| compound | space group | functional | result |
|---|---|---|---|
| SrY2Te4 | Cmcm | r2SCAN+rVV10 shifted to the HSE06 gap | long-wavelength index of refraction 2.76; high-frequency dielectric constant ε_∞ 7.60; index of refraction n for 589 nm light 3.11; Δn(λ → ∞) 0.037; optical birefringence at 589 nm 0.065; direct absorption onset at α = 1 μm⁻¹ 1.78 eV |
| Na3NiO3 | P-1 | r2SCAN+U shifted to the HSE06 gap | long-wavelength index of refraction 1.79; high-frequency dielectric constant ε_∞ 3.20; index of refraction n for 589 nm light 1.88; Δn(λ → ∞) 0.241; optical birefringence at 589 nm 0.310; Abbe number 11 |